silicon, Zn-vacancy complex (V_Si–Zn_Si), spin-polarized, total moment 1 μB at charge state -1 and 2 μB at charge state -2, not the lowest-energy structure but a metastable one at charge state -2
functional: HSE06
remark: it has rearranged away from the named sites; the spin is unsure
mass-weighted displacement ΔQ between the charge states (-1/-2): 0.84 amu^½ Å
largest displacement of an atom between the charge states (-1/-2): 0.03 Å

aluminum nitride, complex formed by an Al vacancy and Y at the Al position (V_Al–Y_Al), M_tot = 3 μ_B at q = 0, M_tot = 2 μ_B at q = -1
functional: r2SCAN
remark: the spin is unsure
mass-weighted displacement ΔQ between the charge states (0/-1): 1.71 amu^½ Å
largest displacement of an atom between the charge states (0/-1): 0.15 Å

α-Al2O3 (space group R-3c), Se on O's site, net spin 0 μB at charge +2 and 1 μB at charge +1
functional: HSE06
remark: one charge is never the lowest (negative U)
mass-weighted displacement ΔQ between the charge states (+2/+1): 7.62 amu^½ Å
largest displacement of an atom between the charge states (+2/+1): 0.80 Å

Ga vacancy near the interface of Al2O3 on GaN(0001), 3.4 Å inside GaN from its Ga-polar (0001) interface with Al₂O₃ (interface 1), bonded to 4 N
functional: HSE06
remark: one site in one model; the defect moves or rebonds away from this site; includes a wider rearrangement of the stack; not converged with the cell's size; this method missed its lab check; includes rebonding
mass-weighted displacement ΔQ between the charge states (+2/-3): 19.0 amu^½ Å

monoclinic hafnium oxide (space group P2₁/c), Hf self-interstitial (Hfᵢ), M_tot = 1 μ_B at q = +3, M_tot = 0 μ_B at q = +2
functional: DD-r2SCAN
mass-weighted displacement ΔQ between the charge states (+3/+2): 3.23 amu^½ Å
largest displacement of an atom between the charge states (+3/+2): 0.16 Å

hexagonal GaN, Tc-for-Ga substitution, spin-polarized, total moment 1 μB at charge state +1 and 0 μB at charge state 0
functional: DD-r2SCAN
mass-weighted displacement ΔQ between the charge states (+1/0): 1.04 amu^½ Å
largest displacement of an atom between the charge states (+1/0): 0.07 Å

β-silicon nitride, N self-interstitial (Nᵢ), spin-polarized, total moment 1 μB at charge state -2 and 0 μB at charge state -3, not the lowest-energy structure but a metastable one at charge state -2
functional: DD-r2SCAN
remark: one charge is never the lowest (negative U); an unsure charge correction
mass-weighted displacement ΔQ between the charge states (-2/-3): 1.35 amu^½ Å
largest displacement of an atom between the charge states (-2/-3): 0.13 Å

4H-SiC (space group P63mc), interstitial Ir, net spin 1 μB at charge 0 and 0 μB at charge -1
functional: HISS
mass-weighted displacement ΔQ between the charge states (0/-1): 3.20 amu^½ Å
largest displacement of an atom between the charge states (0/-1): 0.27 Å

cubic indium oxide, Cr at the In position (Cr_In), on In bonded to 6 O at 2.19 Å on average, magnetization 1 μB per cell at charge +2 and 2 μB per cell at charge +1
functional: DD-r2SCAN
mass-weighted displacement ΔQ between the charge states (+2/+1): 2.83 amu^½ Å
largest displacement of an atom between the charge states (+2/+1): 0.25 Å

an O vacancy near the interface of SiO2 on the polar faces of 4H-SiC, 5.3 Å into the amorphous SiO2 from interface 2, the C face, (000-1), of 4H-SiC against SiO2, at a site bonded to 2 Si
functional: HSE06
remark: one site in one model; one charge is only metastable; this method missed its lab check; includes rebonding
mass-weighted displacement ΔQ between the charge states (+1/0): 16.6 amu^½ Å

O_i near the interfaces of the HfO₂/SiO₂/Si(001) stack, amorphous SiO₂ side, 1.1 Å from Si/SiO₂ interface 1 at the upper Si(001) face, 0 charge state bonded to 2 Si, -2 state to 2 Si
functional: HSE06
remark: one site in one model; one charge is only metastable; the defect moves or rebonds away from this site; not converged with the cell's size; its depth differs with its charge; this method missed its lab check; includes rebonding
mass-weighted displacement ΔQ between the charge states (0/-1): 20.5 amu^½ Å

zinc-blende GaAs (space group F-43m), interstitial Ir, net spin 1 μB at charge 0 and 0 μB at charge -1
functional: DD-r2SCAN
mass-weighted displacement ΔQ between the charge states (0/-1): 5.64 amu^½ Å
largest displacement of an atom between the charge states (0/-1): 0.31 Å

InGaZnO4 (space group P2/m), S on O's site, with its cations ordered, on the O site with 3 In + 1 Zn neighbours at a mean 2.12 Å, net spin 0 μB at charge +4 and 1 μB at charge +3
functional: HSE06
remark: it has rearranged away from the named sites; one charge is never the lowest (negative U); an unsure charge correction
mass-weighted displacement ΔQ between the charge states (+4/+3): 5.99 amu^½ Å
largest displacement of an atom between the charge states (+4/+3): 0.50 Å

m-zirconia, Rh at the Zr position (Rh_Zr), M_tot = 1 μ_B at q = 0, M_tot = 0 μ_B at q = -1
functional: HSE06
mass-weighted displacement ΔQ between the charge states (0/-1): 1.34 amu^½ Å
largest displacement of an atom between the charge states (0/-1): 0.10 Å

β-Ga2O3 (space group C2/m), interstitial C, net spin 0 μB at charge 0 and 1 μB at charge -1, in a metastable form at charge 0
functional: DD-r2SCAN
mass-weighted displacement ΔQ between the charge states (0/-1): 7.71 amu^½ Å
largest displacement of an atom between the charge states (0/-1): 1.34 Å

ordered Hf₀.₅Zr₀.₅O₂ (space group Pc), O vacancy (V_O), on the O sublattice with 2 Hf and 2 Zr neighbours, average bond length 2.19 Å, total magnetization 1 μB for q = -1 and 0 μB for q = -2
functional: DD-r2SCAN
mass-weighted displacement ΔQ between the charge states (-1/-2): 1.98 amu^½ Å
largest displacement of an atom between the charge states (-1/-2): 0.11 Å